Calculations on Sr3Pd4As4 (Pmmm) with r2SCAN yield a ρλ figure of merit along the worst transport axis of 35.5 ×10⁻¹⁶ Ω m².
Calculations on Sc4BBr2Cl3 (C2/m, #12) with r2SCAN yield a ρλ figure of merit along the worst transport axis of 317 ×10⁻¹⁶ Ω m².
With r2SCAN, we obtain for Al2Co9V (P4/mmm, #123) a ρλ figure of merit along the worst transport axis of 27.7 ×10⁻¹⁶ Ω m² and a spin polarization of the current of 9 %.
Calculations on SnFe6V5 (Immm, #71) with r2SCAN yield a ρλ figure of merit along the worst transport axis of 32.2 ×10⁻¹⁶ Ω m² and a spin polarization of the current of 24 %.
With r2SCAN, we obtain for Ru6Nb5Zr (P2/m, #10) a ρλ figure of merit along the worst transport axis of 19.9 ×10⁻¹⁶ Ω m².
Calculations on NiSc2GeSi (C2/m, #12) with r2SCAN yield a ρλ figure of merit along the worst transport axis of 29.7 ×10⁻¹⁶ Ω m² and a spin polarization of the current of 12 %.
With r2SCAN, we obtain for La2PtCu4Ga3 (P-4m2) a ρλ figure of merit along the worst transport axis of 25.4 ×10⁻¹⁶ Ω m².
With r2SCAN, we obtain for Pt3Bi2Sb (Cmcm) a ρλ figure of merit along the worst transport axis of 13.6 ×10⁻¹⁶ Ω m².